Simulation summary

- GaAlSb2 (space group P-4m2), interstitial Cu, an ordered alloy, with the pure elements as reservoirs: HSE (remark: a lower state may be missing; not checked against measurements) formation energy with Fermi level in mid gap 1.13 eV, most stable charge with Fermi level in mid gap 1 e, formation energy with Fermi level at valence band top (charge +1) 0.58 eV
- ordered Mg$_{0.75}$Cd$_{0.25}$Te (space group No. 215), Au substituting for Mg, ordered compound, μ$_i$ set to the pure elements: r2SCAN+rVV10 with HSE06 band edges (remark: not checked against measurements) formation energy with Fermi level in mid gap 2.76 eV, most stable charge with Fermi level in mid gap -1 e
- ordered Hf$_{0.5}$Zr$_{0.5}$O$_2$ (space group No. 2), K substituting for Hf, ordered compound, μ$_i$ set to the pure elements: rev-vdW-DF2 with HSE06 band edges (remark: not checked against measurements) formation energy with Fermi level in mid gap 8.56 eV, most stable charge with Fermi level in mid gap -3 e
- trigonal tellurium (space group No. 152), interstitial Al, chemical potentials referenced to the elemental phases: HSE (remark: an unsure finite-size correction; a lower state may be missing; not checked against measurements) formation energy with Fermi level in mid gap 0.70 eV, formation energy with Fermi level at valence band top (charge +3) 0.05 eV, formation energy with Fermi level at valence band top (charge -1) 1.37 eV
- ceria (cerium(IV) oxide) (space group No. 225), Ag substituting for Ce, chemical potentials referenced to the elemental phases: rev-vdW-DF2 with HSE06 band edges (remark: not checked against measurements) formation energy with Fermi level in mid gap 12.25 eV, most stable charge with Fermi level in mid gap -1 e